Compound & Case & Method & Remark & Trap level E$_{t}$(+4/+2) above E$_{V}$ of monoclinic HfO$_{2}$ [eV] \\
\hline
V_O with 2 added H near the m-HfO$_{2}$(001)/a-SiO$_{2}$ interface & d = 0.2 Å from interface 1 into m-HfO$_{2}$ & HSE06 & one site in one model; the passivant doesn't stay bonded at the defect; the defect moves or rebonds away from this site; a nearby site is lower; a lower state of another sort isn't counted; includes a wider rearrangement of the stack; this method missed its lab check & 3.29 \\